Compound  Symmetry  Functional  Result
Rh₄ZrSc₃  R3̄m, No. 166  DFT-r2SCAN  average partial charge on scandium by Bader partitioning 1.58 e; average partial charge on zirconium by Bader partitioning 1.63 e; average partial charge on rhodium by Bader partitioning -1.59 e
C₁₆H₁₂N₂O₈Zn  Fdd2, No. 43  r2SCAN+rVV10  nearest-neighbour bond length d(H–C) 1.08 Å; nearest-neighbour bond length d(C–O) 1.23 Å; nearest-neighbour bond length d(N–C) 1.35 Å; shortest C–C bond length 1.38 Å; nearest-neighbour bond length d(Zn–O) 1.95 Å
Mn₈Nb₃Zr  Cm, No. 8  DFT-r2SCAN  B0 98 GPa
Bi₂InPd₇P₂  I4/mmm, No. 139  DFT-r2SCAN  E_f -0.4 eV/atom